The (111) surface of Ba2NdTaO6 in C2/m was studied in the study of adsorption in HSE06+D4 (starting from r2SCAN's structures), where its E_ads of OH (HSE06+D4) equals 0.56 eV.

The (11-20) surface of AgPb4V3O12 in P-3 (slab: large) was studied in the study of adsorption in HSE06+D4 (starting from r2SCAN's structures), where its E_ads of OH (HSE06+D4) equals 1.57 eV.

AlCrTi2Ta2O12 (100) in Cmmm (slab: large) was studied in the study of adsorption in HSE06+D4 (starting from r2SCAN's structures), where its E_ads of OH (HSE06+D4) equals 1.05 eV.

Within the study of adsorption in HSE06+D4 (starting from r2SCAN's structures), ordered Na0.5Li0.5BiO3 (001) in P-1 (slab: large) is found to have an E_ads of OH (HSE06+D4) of 2.48 eV.

Within the study of adsorption in HSE06+D4 (starting from r2SCAN's structures), Ba3V4O13 (100) in C2/c is found to have an E_ads of OH (HSE06+D4) of 2.38 eV.

sillenite Bi12TiO20 (110) (slab: large) was studied in the study of adsorption in HSE06+D4 (starting from r2SCAN's structures), where its E_ads of OH (HSE06+D4) equals 1.52 eV.

Within the study of adsorption in HSE06+D4 (starting from r2SCAN's structures), Ca5Ta4O15 (0001) in P-3c1 is found to have an E_ads of OH (HSE06+D4) of 1.96 eV.

Within the study of adsorption in HSE06+D4 (starting from r2SCAN's structures), rhombohedral LaAlO3 (10-14) in R-3c (slab: large) is found to have an E_ads of OH (HSE06+D4) of 1.11 eV.

Within the study of adsorption in HSE06+D4 (starting from r2SCAN's structures), ZrPt2 (001) in Pnma is found to have an E_ads of OH (HSE06+D4) of -1.96 eV.

mullite-type Bi2Al4O9 (001) (slab: large) was studied in the study of adsorption in HSE06+D4 (starting from r2SCAN's structures), where its E_ads of OH (HSE06+D4) equals 1.94 eV.

Within the study of adsorption in HSE06+D4 (starting from r2SCAN's structures), the (110) surface of NaInSi2O6 in C2/c (slab: large) is found to have an E_ads of OH (HSE06+D4) of 1.87 eV.

RhBO3 (10-14) in R-3c (slab: large) was studied in the study of adsorption in HSE06+D4 (starting from r2SCAN's structures), where its E_ads of OH (HSE06+D4) equals 0.50 eV.

Within the study of adsorption in HSE06+D4 (starting from r2SCAN's structures), SrCu2O4 (100) in P4/mnc is found to have an E_ads of OH (HSE06+D4) of 2.24 eV.

Within the study of adsorption in HSE06+D4 (starting from r2SCAN's structures), a (100)-oriented surface of kyawthuite (BiSbO4) in C2/c (slab: large) is found to have an E_ads of OH (HSE06+D4) of 2.39 eV.

KNb3O8 (001) in P21/m (slab: large) was studied in the study of adsorption in HSE06+D4 (starting from r2SCAN's structures), where its E_ads of OH (HSE06+D4) equals 2.38 eV.

GdCuO2 (01-12) in R-3m was studied in the study of adsorption in HSE06+D4 (starting from r2SCAN's structures), where its E_ads of OH (HSE06+D4) equals 0.22 eV.

Within the study of adsorption in HSE06+D4 (starting from r2SCAN's structures), NiHfW3O12 (100) in P213 is found to have an E_ads of OH (HSE06+D4) of 1.24 eV.

La4Gd2O9 (20-1) in C2/m (slab: large) was studied in the study of adsorption in HSE06+D4 (starting from r2SCAN's structures), where its E_ads of OH (HSE06+D4) equals 1.65 eV.

tetragonal Y2Ge2O7 (001) (slab: large) was studied in the study of adsorption in HSE06+D4 (starting from r2SCAN's structures), where its E_ads of OH (HSE06+D4) equals 1.38 eV.

Cu8PdO9 (110) in C2/c (slab: large) was studied in the study of adsorption in HSE06+D4 (starting from r2SCAN's structures), where its E_ads of OH (HSE06+D4) equals 0.49 eV.

Within the study of adsorption in HSE06+D4 (starting from r2SCAN's structures), Ag2O3 (110) in Fdd2 is found to have an E_ads of OH (HSE06+D4) of -0.02 eV.

Within the study of adsorption in HSE06+D4 (starting from r2SCAN's structures), the (10-1) surface of La2SiO5 in P21/c (slab: large) is found to have an E_ads of OH (HSE06+D4) of 1.64 eV.

CaCu2O4 (100) in Pbcm (slab: large) was studied in the study of adsorption in HSE06+D4 (starting from r2SCAN's structures), where its E_ads of OH (HSE06+D4) equals 2.03 eV.

The (11-26) surface of AgSbO3 in R-3c (slab: large) was studied in the study of adsorption in HSE06+D4 (starting from r2SCAN's structures), where its E_ads of OH (HSE06+D4) equals -0.16 eV.